MFM capacitor at V = 0 (film: Pca21 Hf<sub>0.5</sub>Zr<sub>0.5</sub>O<sub>2</sub> (001), both electrodes: TaN (111) with Ta termination), 8 cation planes thick, ordered alloy, rock-salt TaN strained to fit the film, abrupt single-domain model, polarization counted from cubic fluorite, with 1 O added for each outermost cation at its top interface, polarized toward the top interface, at the interface that the polarization points toward | r2SCAN+rVV10 (remark: not checked against measurements; an electrode reconstructed; the film reconstructed here) | surface density of contacts between the film's Hf and the electrode's Ta: 11.4 per nm² | minimum Hf(film)–Ta(electrode) interatomic distance d<sub>min</sub>: 2.97 Å | average Hf(film)–Ta(electrode) contact distance: 3.37 Å